Simulation summary

AlRh6Zr (space group No. 123) by DFT-r2SCAN -> a-axis length 5.488 Å, c 3.850 Å, calculated density 10.54 g/cm^3, ⟨dNN⟩ 2.683 Å, mean interatomic distance between aluminum and its 12 nearest neighbouring atoms 2.703 Å
Al3Cu4 (space group No. 148), Zn on the Cu site (next to 7 Al and 7 Cu), Zn doping level: 6.25% by DFT-r2SCAN -> N(E) within ~0.4 eV of EF 0.208 states/eV per atom
θ-TaN (space group P-6m2), Zn substituting for Ta, 1 in 18 by SG4 (remark: doubtful: it includes the strain energy of another functional's geometry) -> ΔE_sub 4.19 eV
AlInZnTe4 (space group No. 82), Ga on the Al site, 1 of 5 replaced by DFT (LDA) -> computed largest gap near EF 1.011 eV, computed energy of the lowest unoccupied state relative to the highest occupied state 1.011 eV
Bi2Ag2Ba (space group No. 2), Pb on the Ag site (6-fold site), 1 of 12 replaced by DFT-PBEsol -> N(E) within ~0.4 eV of EF 0.327 states/eV per atom
ordered W0.2Mo0.8Ge2 (space group No. 69), Si on the Ge site (next to 5 Ge, 2 Mo and 3 W), 1 of 30 replaced by MACE-MPA-0 (machine-learned potential) -> ΔE_sub -0.42 eV
Al4PtRh3(110) slab (space group No. 123), 8.3 Å slab by DFT-PBEsol -> surface energy 1.93 J/m^2
FeNi14Si (space group P4/mmm), neutral Ni vacancy (site 4 of 5), 32-atom cell by GAM -> N(E) within ~0.4 eV of EF 1.230 states/eV per atom, spin polarization near EF -67.27 %, net magnetic moment of the simulation cell (spin only) 20.7 Bohr magnetons, highest spin magnetic moment among all atomic sites 3.084 Bohr magnetons
GaZn2Sc3(11-20) slab (space group No. 164), 7.0 Å slab by DFT-r2SCAN -> ⟨dNN⟩ 2.840 Å, film thickness (nucleus to nucleus) 4.853 Å, shortest interatomic contact 2.808 Å
Zn3NiFeV (space group No. 139) by SevenNet-l3i5 (machine-learned potential) -> VRH shear modulus G 40.70 GPa, isotropic Young's modulus in the Voigt–Reuss–Hill (VRH) scheme 111.4 GPa, largest normal-mode wavenumber at the simulation cell's Brillouin-zone center 281.0 cm-1, ΔE_mix vs. P4/mmm VNi2Zn3 and P4/mmm VFe2Zn3 44.48 meV/atom, Hill-averaged Poisson ratio 0.369, speed of sound (longitudinal, polycrystalline) 5.010 km s⁻¹
ZnIr2Zr (space group No. 225), neutral Ir vacancy, 32-atom simulation cell, with respect to the elemental phases by DFT (LDA) (remark: doubtful: it includes the strain energy of another functional's geometry) -> defect formation enthalpy ΔHf 2.04 eV
AlPt2 (space group No. 62), Sn on the Al site, 1 of 8 replaced by optB86b-vdW -> N(E) within ~0.4 eV of EF 0.355 states/eV per atom
ordered PdTe1.5Se0.5 (space group No. 4), neutral Pd vacancy (next to 1 Se and 5 Te), 24-atom simulation cell, with respect to the elemental phases by rVV10 (remark: doubtful) -> defect formation enthalpy ΔHf 0.91 eV
AuPd4W(110) slab (space group No. 47), 6.8 Å slab by r²SCAN+D3(BJ)-ATM+SOC -> work function φ 5.10 eV
AlIn2Zr(100) slab (space group No. 139), 10.3 Å slab by DFT-HSE06 -> work function φ 4.21 eV
Hf4CN3 (space group P4/mmm), neutral C vacancy, 32-atom cell by DFT-HSE06 -> N(E) within ~0.4 eV of EF 0.238 states/eV per atom
Ga4Au2Sc3(001) slab (space group No. 12), 21.9 Å slab by r²SCAN+SOC -> N(E) within ~0.2 eV of EF 0.420 states/eV per atom
Ru2Ta(001) slab (space group No. 141), 18.0 Å slab by BEEF-vdW -> N(E) within ~0.2 eV of EF 0.951 states/eV per atom
ordered PbSnSTe0.75Se0.25 (space group No. 8) by DFT-r2SCAN (remark: doubtful: the cells may differ in a second way, such as a distortion that only some of them made, so their differences needn't come from the stated change) -> calculated density 6.671 g/cm^3, ⟨dNN⟩ 2.857 Å, mean interatomic distance between selenium and its 6 nearest neighbouring atoms 3.102 Å, mean interatomic distance between tellurium and its 6 nearest neighbouring atoms 3.213 Å
Mo2As3(001) slab (space group No. 11), 8.6 Å slab by r²SCAN+rVV10 -> computed energy band gap 0.00 eV
chalcopyrite InAgSe2, Hg on the In site, 1 of 10 replaced by DFT-PBEsol -> ΔE_sub 1.32 eV
AlWN2 (space group No. 156) by r²SCAN+D3(BJ) -> computed energy band gap 0.00 eV
Cu4AgHf (space group No. 216) by DFT-r2SCAN -> a-axis length 6.900 Å, calculated density 10.93 g/cm^3, ⟨dNN⟩ 2.576 Å, mean interatomic distance between silver and its 16 nearest neighbouring atoms 2.892 Å
ZrAg3NaSeS3 (space group No. 160) by GAM -> ΔHf -0.59 eV atom⁻¹